Calculated properties

r²SCAN+rVV10 predicts that Li₅HCl₄ [I4/mmm, no. 139] (+2% uniaxial strain along [110]) has a calculated direct gap E_g,dir of 5.215 eV.
SevenNet-l3i5 (machine-learned potential) predicts that Pd₂NiGe₄ [R3̄m, no. 166] has a K_0 of 107 GPa.
LDA gives Pb₃SnMgTe₅ [R3m, no. 160] (-3% uniaxial strain along [11-20]) a conduction-band effective mass of 0.20 m_0.
HSE06+BSE gives scheelite-type BaWO₄ (-2% biaxial strain in the (100) plane) an exciton binding energy (lowest direct state) of 1.972 eV, a spectral position of the lowest-energy bright exciton of 4.674 eV and a n_BSE(589 nm) of 1.932. Measurements on unstrained BaWO4 (tetragonal, I41/a) find a refractive index of 1.84 (at 1064 nm).
HSE12s gives LaCuSb₂O₇Cl [P4/mmm, no. 123] a largest local spin magnetic moment μ_spin of 0.848 Bohr magnetons.
r²SCAN+D3(BJ) gives C₁₈H₈N₄O₂ [C2/m, no. 12] (at 4 GPa) a calculated direct gap E_g,dir of 1.530 eV.
HSE06 gives AgNa₂Cl₃ [P3̄m1, no. 164] a calculated direct gap E_g,dir of 4.391 eV, a harmonic mean of the directional hole effective masses of 1.745 m_0, a Voigt–Reuss–Hill shear modulus of 11.13 GPa, an E_Hill of 29.70 GPa, a stiffness matrix element C11 of 45.90 GPa and a stiffness matrix element C12 of 21.95 GPa.
OFR2 gives RbTiBr3 [P63/mmc] (-1.6% biaxial strain in the (11-20) plane) (remark: doubtful) a spin polarization ratio near the Fermi energy of 77.86 %.
LAK gives Fe₃CoN₄ [P4̄3m, no. 215] (+1.5% biaxial strain in the (001) plane, other dimensions held) a D(E) averaged from about 0.2 eV below to about 0.2 eV above E_F of 0.390 states/eV per atom.
WC predicts that PdPtNi₄B₂ [Amm2, no. 38] (+1.6% biaxial strain in the (001) plane, other dimensions held) has a calculated energy gap of 0.0 eV.
DD-r²SCANH predicts that Be₃HgS₄ [P4̄3m, no. 215] has a calculated direct gap E_g,dir of 3.699 eV.
SevenNet-0 (machine-learned potential) predicts that Ca₂ZrO₂Se₂ [I4/mmm, no. 139] has a stiffness matrix element C44 of 26.98 GPa, a Poisson's ratio (Hill) of 0.275, a polycrystalline longitudinal sound velocity of 5.641 km s⁻¹, a speed of sound (shear waves, polycrystal) of 3.141 km s⁻¹ and a θ_D from the mean sound velocity of 386.8 K.
LDA predicts that LiBa₂O₆Br [Fm3̄m, no. 225] has a cell volume per atom of 13 Å³/atom.
PBEsol+DMFT gives La₂Mn₃ZnGe₄ [P4̄m2, no. 115] a largest paramagnetic-state d-shell local moment at long times of 3.085 Bohr magnetons and a largest instantaneous d-shell moment m_inst of 3.319 Bohr magnetons.
HSE12 predicts that Co₄PtNi [Pmm2, no. 25] (remark: doubtful: the cell isn't fully relaxed) has a D(E) averaged from about 0.2 eV below to about 0.2 eV above E_F of 0.255 states/eV per atom, a spin polarization ratio near the Fermi energy of -16.95 % and a largest local spin magnetic moment μ_spin of 2.424 Bohr magnetons.
LDA gives BaZrNi₂Sb₂ [R3m, no. 160] a D(E) averaged from about 0.2 eV below to about 0.2 eV above E_F of 0.349 states/eV per atom.